First-principles data

[r²SCAN ΔSCF on r²SCAN+rVV10 geometries] clean RuAl(110) surface, surface Ru atom (bonded to 6 Al and 4 Ru, and to Cl of the adsorbate; level with the adsorbate-free surface's top heavy atom; one of 2 alike) beside reacted HfCl4 (split into Cl3Hf (on Al and Ru) and Cl (on Al and Ru)), θ = 1.00 nm⁻² (remark: its lab check passed, but had no case like this; other products may be lower): Ru 3d5/2 core-level shift with respect to the substrate line = -0.03 eV, initial-state term of ΔE_B(Ru 3d5/2) relative to the substrate line = 0.10 eV, final-state (screening) contribution to the Ru 3d5/2 binding energy shift from the substrate line = -0.13 eV